First-principles data

Compound	Space group	System	Theory	Remark	Result
Al2NiRu	Fm-3m, #225	-	GGA-PBEsol	-	volume 13 Å³ per atom
ordered Hf0.5Zr0.5MoC2	C2/m, #12	(001) plane strained biaxially by -2.4%	MACE-MPA-0 (machine-learned potential)	-	energy relative to the unstrained cell 26.77 meV/atom; mean in-plane stress, positive in tension -16.09 GPa
Pd5SiSn	R3m, #160	-	PET-MAD-S 1.6 (machine-learned potential)	-	volume 17 Å³ per atom
TaHfC2	P4/mmm, #123	-	revPBE	-	volume 12 Å³ per atom
HgSe2	Pa-3	-	PET-MAD-S 1.6 (machine-learned potential)	-	formation energy -0.1 eV per atom
Ti2HfSn3O9	P4mm, #99	-	SevenNet-0 (machine-learned potential)	-	lowest optical phonon at the zone centre (negative if imaginary) -46.27 cm⁻¹
CsLi2Sb	Fm-3m	-	GW (G0W0@LDA)	-	computed band gap 1.2 eV
AlNaH4	I4_1/a, #88	(001) plane strained biaxially by -1.5%	GW (G0W0@PBE)	-	computed smallest direct gap 7.158 eV
Mo2Ni	I4/mmm, #139	-	r²SCAN	-	formation energy 0.3 eV per atom
Sr2ZrTiO6	Pmm2	at 6 GPa	rigid-ion Morse (force field)	doubtful	volume 13 Å³ per atom
AgPtCoRu	Pmmm, #47	-	GGA-PBEsol	-	formation energy 0.4 eV per atom
ordered Cd0.5Zn0.5S0.375Te0.625	P3m1, #156	-	Stillinger-Weber (force field)	-	bulk modulus 60 GPa
In2GaP3	P3m1	-	MACE-MPA-0 (machine-learned potential)	-	volume 25 Å³ per atom
HgCd2S2Se	P3m1	-2.4% biaxial strain in the (0001) plane	PET-OMat-S (machine-learned potential)	-	energy relative to the unstrained cell 8.827 meV/atom; mean in-plane stress, positive in tension -2.152 GPa
VTlCsF6	Imma, #74	-	PBE+U	-	net magnetic moment 0.1 μB per atom
YLa3O6	Cm, #8	(001) plane strained biaxially by -2%	GGA-PBEsol	-	volume 15 Å³ per atom